crystal	symmetry	case	theory	remark	result	measured
Tl3BH4Br2	Imm2, No. 44	-	r2SCAN+rVV10	-	pressure coefficient of the mean refractive index 51.81 10⁻³ per GPa; maximum stress-optic constant C 176 per TPa; max. AOFM for longitudinal acoustic waves 196.82 10⁻¹⁵ s³/kg; maximum n⁷p²/(ρv) for Brillouin scattering 1983.5 10⁻⁹ m² s/kg	-
PtTmOS2Cl	P-3m1, No. 164	-	vdW-DF-cx	4f moments left out	magnetic moment per atom 0.0 μ_B/atom	-
PdCa3Sr	P4/mmm, No. 123	wavelength: 633, thickness: 10	PBEsol	-	CIELAB chroma C*ab 9; solar absorptance of a flat surface 34 %; visible light transmittance of a film 10 nm thick 56 %; energy width of the hyperbolic regime 0.00 eV; polarization contrast in reflectance at 633 nm 5 points; mean absorption cross section per unit volume of a small sphere in water at wavelengths from 400 to 700 nm 56.7 μm² per μm³	-
Na4AuTl	Fmmm	-	r2SCAN, from the optical spectrum	-	intraband plasma frequency 3.87 eV	-
IrZrSb	F-43m, No. 216	-	r2SCAN+rVV10	-	mass density 10.71 g cm⁻³; E_hull (compound itself excluded from the hull) -327 meV atom⁻¹; cohesive energy 6.55 eV/atom	-
niobium diphosphide	C2/m, No. 12	-	r2SCAN	-	E_form -0.8 eV/atom	-
TeBr2Cl2	C2/c, No. 15	-	r2SCAN+rVV10	-	magnetic moment per atom 0.0 μ_B/atom	-
Sr2TiGeO6	P4/mmm	-	r2SCAN	-	total (electronic + ionic) dielectric constant 54	-
Zn5CuMg3	P6_3/mcm, No. 193	-	r2SCAN	-	mass density 5.48 g cm⁻³; cohesive energy 2.00 eV/atom; Fermi-level density of states 0.281 per eV per atom	-
TlPb2S2Cl	I4/mmm	-	r2SCAN+rVV10	-	mass density 7.05 g cm⁻³; cohesive energy 3.48 eV/atom	-
PbPdLi2	F-43m, No. 216	-	r2SCAN	-	line resistivity at 8 nm linewidth and 300 K (square cross-section, r2SCAN) 23.6 μΩ cm	-
InTlO2	R-3m, No. 166	-	r2SCAN	-	magnetic moment per atom 0.0 μ_B/atom	-
magnesium tungsten oxide	I4_1/a, No. 88	-	r2SCAN	-	optical dielectric constant 3.99; frequency of the lowest-lying optic mode at the zone centre 85 cm⁻¹; maximum phonon frequency ω_max at Γ (with NAC) 905 cm⁻¹; average frequency of the IR-active modes 171 cm⁻¹	-
ordered Ca2NI0.5Br0.5	R-3m, No. 166	-	DD-r2SCANH with spin-orbit coupling	-	Eg^dir − Eg (DD-r2SCANH) 0.22 eV	-
Cs3Ta3O12B2	P31m, No. 157	-	HSE06	-	calculated minimum direct band gap 4.62 eV; calculated electronic band gap Eg with SOC included 4.38 eV	-
Cs3RbAg4	Im-3m	-	r2SCAN+rVV10	-	magnetic moment per atom 0.0 μ_B/atom	-
Li3B2H	Cmcm, No. 63	wavelength: 633, thickness: 10	PBE	-	CIELAB chroma C*ab 2; solar absorptance of a flat surface 58 %; visible light transmittance of a film 10 nm thick 66 %; energy width of the hyperbolic regime 2.13 eV; polarization contrast in reflectance at 633 nm 69 points	-
CaO2C2N2	Immm, No. 71	-	rev-vdW-DF2	-	mass density 2.22 g cm⁻³	-
iron(II) selenide	P4/nmm, No. 129	-	r2SCAN	-	E_form -0.4 eV/atom	formation enthalpy = -69 kJ/mol (298 K)
BiPd2Sb	P-6m2, No. 187	-	PBEsol	-	magnetic moment per atom 0.0 μ_B/atom	-
PbRb2F4	I4/mmm, No. 139	-	r2SCAN, of the electrons alone, at long wavelengths	-	birefringence δ 0.041; index of refraction (n) 1.550	-
MgNi3C	Pm-3m	-	PBEsol	-	magnetic moment per atom 0.0 μ_B/atom	-
CsCl-type AlOs	-	-	linear response in PBEsol	-	λe-ph 0.44	-
Nb4CuGeH2	I422	-	PBEsol	-	mass density 8.32 g cm⁻³; Fermi-level density of states 0.53 per eV per atom	-